Simulation summary

GGA-PBEsol run on Sc-Hf-Zr-Zn compound Sc₂HfZr₃Zn₆ (space group I4mm, #107) finished: heat of formation = -0.31 eV per atom
GGA-PBEsol run on gadolinium aluminum carbide (GdAl₃C₃) (space group P6₃/mmc, #194), neutral C vacancy (V_{C}) (3-fold site), 42-atom cell finished: average outward displacement of the defect's nearest neighbors = 0.209 Å, maximum host-atom displacement Δr_max = 0.276 Å
LC-ωPBE run on tantalum sulfide (Ta₂S₅) (space group C2/c, #15) finished: calculated E_gap = 5.36 eV
PET-MAD-S 1.6 (machine-learned potential) run on calcium rhodium phosphide (Ca₂Rh₃P) (space group R3̄m, #166), neutral Rh antisite on the Ca site (Rh_{Ca}), 24-atom cell, from the pure elements finished: formation energy E_f = 2.26 eV
HSE run on magnesium cadmium telluride (Mg₄CdTe₅) (space group R3m, #160) finished: cell length a = 7.940 Å, b = 4.584 Å, c-axis lattice parameter = 18.87 Å
rVV10 run on NbW₃Se₆Te₂ (space group Pm, #6), Ta at the W position (Ta_{W}) (site 1 of 3), 1 in 6 finished: N(E) within ~0.4 eV of E_F = 0.488 states/eV per atom
HSE run on In₂PAs (100) (space group Pmn2₁, #31), 8.5 Å film finished: calculated E_gap = 1.72 eV
GGA-PBEsol run on Pd2NiAu3Sn6 (space group C2/m), (110) surface, 4.0 Å film finished: calculated E_gap = 0.00 eV
HSE run on tungsten chromium boride (WCrB) (space group Immm, #71), (100) face, 4.6 Å film finished: work function = 4.38 eV
HSE run on Hf-Pt-Cu-In compound HfPtCuIn (space group F4̄3m, #216), (110) face, 9.1 Å film (remark: doubtful: it includes the strain energy of another functional's geometry) finished: specific surface energy = 1.64 J/m²
vdW-DF-C09 run on Ga₄Al₃InAs₄Sb₄ (space group Cm, #8) (remark: doubtful: it includes the strain energy of another functional's geometry) finished: mixing energy relative to GaAlAsSb and GaInAsSb in the P2/m structure = 0.946 meV per atom
r²SCAN run on copper tin telluride (Cu₂SnTe₃) (space group Cm, #8) finished: cell length a = 7.485 Å, b = 12.98 Å, c-axis lattice parameter = 4.364 Å
GGA-PBEsol run on Ta4NbN5 (space group Cm), V substituting for Ta (site 3 of 4), 1 in 12 finished: N(E) within ~0.4 eV of E_F = 0.108 states/eV per atom
mBEEF run on yttrium selenide (Y₂Se₃) (space group C2/c, #15), (010) face, 18.0 Å film finished: EA = 3.70 eV
HSE run on Cd4Zn3S7 (space group Imm2), Sb substituting for S (site 4 of 7), 1 in 14 finished: substitutional energy = 3.00 eV
PET-MAD-S 1.6 (machine-learned potential) run on Ta2Sn3S2Se8 (space group P3m1), neutral Se vacancy (site 3 of 8), 45-atom cell, from the pure elements (remark: doubtful: it includes the strain energy of another functional's geometry) finished: formation energy E_f = 2.45 eV